We ran r²SCAN on r²SCAN+rVV10 geometries on 2H-WS2 (P63/mmc) with Te on 1% of the S sites (3.7×10²⁰ cm⁻³) (bulk layered crystal, periodic array of neutral dopants, at the undoped r2SCAN+rVV10 lattice, no spin-orbit coupling) (remark: the same calculation in HSE06 missed its lab check) and found that its calculated change in the band gap on doping (between the host-like band edges) is -0.018 eV.
We ran r²SCAN ΔSCF on a Pt atom (bonded to 1 C at 1.98 Å, 6 Pt at 2.70 to 3.08 Å and 1 Hf at 3.06 Å; bonded to the added C; 0.3 Å outside the electrode's outer plane) at C on O's site (1.3 Å outside the electrode's outer plane) in a stack of monoclinic HfO2(010) with platinum(111) top and bottom electrodes (remark: atoms' shifts narrowly missed their lab check; one small model of the interface; atoms move off their sites) and found that its core-level Pt 4f binding-energy shift (relative to the same atom without the defect) is 0.33 eV.
When dissolved K in Al3Sc (Pm-3m, No. 221) (chemical potentials bounded by the elemental phases or spontaneous vacancy formation, competing compounds not considered) is calculated with PBEsol on r²SCAN geometries (remark: the same calculation in r2SCAN missed its lab check), the equilibrium activation energy of diffusion by Al vacancies, from its most stable site (Al-rich) is 4.53 eV and the equilibrium activation energy of diffusion by Al vacancies, from its most stable site (Sc-rich) is 1.74 eV.
When an Al atom occupying a Hf lattice site next to an Al atom occupying a Hf lattice site (Al(Hf)–Al(Hf)) in ordered Hf0.5Zr0.5O2 (Pc, No. 7) (polar orthorhombic phase, Hf and Zr in alternate (001) planes, charge -1, spin 1/2, about C1 symmetry, nucleus: Zr with 7 O at 2.03 to 2.33 Å, 2.22 Å from the atom with the most spin) is calculated with r²SCAN on HSE06 geometries (remark: this charge is never the stable one), the quadrupole coupling eQVzz/h of ⁹¹Zr is -32.9 MHz and the net spin on the atom (in its Voronoi cell) is -0.008 electrons.
We ran HSE06-D3//r²SCAN+rVV10 on SiMe3(NMe2) adsorbed on AlN(10-10), with one OH on each top Al and one H on each top N (1.08 intact molecules per nm²) (remark: not checked against measurements; the surface is metastable, as it has a lower form) and found that its adsorption energy (negative if bound) is -0.78 eV.
We ran DFT-r2SCAN on an O atom occupying a C lattice site next to a H interstitial (O(C)–H(i)) in zinc blende SiC (3C polytype, charge +1, C2v symmetry, local vibrational mode: the 3rd highest of 3) (remark: may lie within the host's longitudinal optical band) and found that its harmonic wavenumber is 1020 cm-1 and its harmonic wavenumber (90-site cell, one k-point) is 1018 cm-1.
When a single Zn adatom on bare TaC(100) is calculated with transition-state theory on r²SCAN+rVV10 (remark: this method missed its lab check on barriers; only a scale, as the barrier is under 3 kT), the rate per path of hopping in the easiest direction (25 °C) is 5.2e+11 s⁻¹, the rate per path of hopping in the easiest direction (100 °C) is 6e+11 s⁻¹, the rate per path of hopping in the easiest direction (250 °C) is 7e+11 s⁻¹ and the rate per path of hopping in the easiest direction (400 °C) is 7.6e+11 s⁻¹.
We ran HSE06 (partly with r²SCAN force constants) + T-matrix and Boltzmann transport on a Ta atom occupying a Ga lattice site (Ta(Ga)) in zinc blende GaAs (F-43m, No. 216) (q = +2, n_def = 1 × 10²⁰ cm⁻³, no scattering by free carriers) (remark: the same calculation in r2SCAN missed its lab check on dopants that give free carriers; from a small supercell, whose images affect the defect strongly) and found that its lattice thermal conductivity at 300 K (with only the defect's mass change) is 28.8 W/(m K).